amorphous Ga-Zn-O with Ga:Zn = 2:1, O atom (bonded to 1 Ga and 2 Zn; 3.64 Å from the defect) at interstitial H (charge -1; as a hydroxyl; nearest metals Ga at 2.4 Å, Ga at 2.4 Å, Ga at 2.7 Å, Zn at 2.8 Å and Ga at 3.1 Å) by r2SCAN (remark: not checked against measurements; a learned potential made the glass; metals trap two of the electrons; includes a lasting rearrangement of the glass; without the cell's charged background, about 0.2 eV higher per unit of positive charge; with the core hole its sign may differ) => initial-state contribution to the O 1s binding energy shift from the average over O atoms in the defect-free film -0.37 eV, initial-state ΔBE(O 1s) vs. the same atom without the defect -0.13 eV
amorphous In-Zn-O with In:Zn = 5:1, O atom (bonded to 3 In; to 4 In without the defect; 2.80 Å from the defect) at interstitial H (charge -1; as H on metal; nearest metals In at 1.7 Å, In at 2.5 Å, In at 3.1 Å, In at 3.3 Å and In at 3.4 Å) by r2SCAN (remark: not checked against measurements; a learned potential made the glass; usually not the lowest form at this charge; includes a lasting rearrangement of the glass; without the cell's charged background, about 0.2 eV higher per unit of positive charge; with the core hole its sign may differ) => initial-state contribution to the O 1s binding energy shift from the average over O atoms in the defect-free film -0.51 eV, initial-state ΔBE(O 1s) vs. the same atom without the defect -0.56 eV
amorphous In-Ga-Zn oxide (In:Ga:Zn = 1:4:1), O atom (bonded to 2 In and 1 Ga; to 2 In, 1 Ga and 1 Zn without the defect; 3.99 Å from the defect) at interstitial H (charge -1; as H on metal; nearest metals Ga at 1.7 Å, Zn at 1.8 Å, Ga at 2.8 Å, Ga at 3.0 Å and Ga at 3.1 Å) by r2SCAN (remark: not checked against measurements; a learned potential made the glass; usually not the lowest form at this charge; without the cell's charged background, about 0.2 eV higher per unit of positive charge; with the core hole its sign may differ) => initial-state contribution to the O 1s binding energy shift from the average over O atoms in the defect-free film -0.52 eV, initial-state ΔBE(O 1s) vs. the same atom without the defect -0.35 eV
amorphous In-Ga-Zn-O (In:Ga:Zn = 3:2:1), O atom (bonded to 2 In and 1 Ga; 3.98 Å from the defect) at interstitial H (charge -1; as H on metal; nearest metals In at 1.8 Å, Ga at 2.5 Å, Zn at 2.7 Å, In at 3.0 Å and Ga at 3.1 Å) by r2SCAN (remark: not checked against measurements; a learned potential made the glass; usually not the lowest form at this charge; without the cell's charged background, about 0.2 eV higher per unit of positive charge; with the core hole its sign may differ) => initial-state contribution to the O 1s binding energy shift from the average over O atoms in the defect-free film -0.28 eV, initial-state ΔBE(O 1s) vs. the same atom without the defect -0.08 eV
amorphous In-Ga-O with In:Ga = 2:1, O atom (bonded to 3 In and 1 Ga; 2.83 Å from the defect) at two interstitial H from a split H2 (charge 0; as one H on metal and a hydroxyl; the metals nearest to either H are In at 1.7 Å, Ga at 2.5 Å, In at 2.7 Å, In at 2.8 Å and In at 3.0 Å) by r2SCAN (remark: not checked against measurements; a learned potential made the glass; with the core hole its sign may differ) => initial-state contribution to the O 1s binding energy shift from the average over O atoms in the defect-free film 0.27 eV, initial-state ΔBE(O 1s) vs. the same atom without the defect -0.22 eV
amorphous In-Zn-O with In:Zn = 1:2, O atom (bonded to 2 In and 1 Zn; to 2 In and 2 Zn without the defect; 2.94 Å from the defect) at interstitial H (charge -1; as a hydroxyl; nearest metals Zn at 2.5 Å, Zn at 2.5 Å, In at 2.7 Å, In at 2.9 Å and Zn at 3.0 Å) by r2SCAN (remark: not checked against measurements; a learned potential made the glass; it may ionize in a larger cell; metals trap two of the electrons, and in HSE06 such forms are almost never as stable as charge +1; includes a lasting rearrangement of the glass; without the cell's charged background, about 0.2 eV higher per unit of positive charge; with the core hole its sign may differ) => initial-state contribution to the O 1s binding energy shift from the average over O atoms in the defect-free film -0.38 eV, initial-state ΔBE(O 1s) vs. the same atom without the defect -0.46 eV